First-principles data

With HSE, we obtain for cobalt silver antimonide (CoAgSb2) (space group P-3m1, trigonal) (remark: doubtful: the run may have ended in a false, metastable or unconverged electronic or spin state) a DOS within ~0.4 eV of E_F of 0.365 states/eV per atom.
Calculations on Ca incorporated on the Sr sublattice (Ca_Sr) in Sr2MgAg3Bi4 intermetallic (space group C222, orthorhombic) (1 out of 6) with BLYP yield a DOS within ~0.4 eV of E_F of 0.161 states/eV per atom.
With rSCAN, we obtain for Si6CSn3Ge2 (space group C2) (remark: doubtful: it includes the strain energy of another functional's geometry) a ΔH_f of 0.3 eV/atom.
Calculations on ordered Ge0.6Si0.4 (space group Imm2, orthorhombic) with GGA-PBEsol (remark: doubtful: it relaxed to a cell whose proportions differ from the given one's by over 8%) yield a mean atomic volume of 22 Å3/atom.